At the HISS level, an O vacancy with 2 H atoms added near the interface between orthorhombic Hf₀.₅Zr₀.₅O₂(100) and amorphous SiO₂ (5.7 Å into the amorphous SiO2 from interface 1) (remark: one site in one model; a metastable level in HSE06; the passivant doesn't stay bonded at the defect; includes a wider rearrangement of the stack; the same calculation in HSE06 missed its lab check) shows a transition level above valence band of orthorhombic Hf0.5Zr0.5O2 (+4/+3) of 2.41 eV. At the TASK level, a near-interface V_O–H defect in the o-Hf₀.₅Zr₀.₅O₂(100)/a-Al₂O₃ stack (0.0 Å into the amorphous Al2O3 from interface 1) (remark: one site in one model; the passivant doesn't stay bonded at the defect; its depth differs with its charge; the same calculation in HSE06 missed its lab check) shows a transition level above valence band of orthorhombic Hf0.5Zr0.5O2 (+3/+1) of 2.74 eV.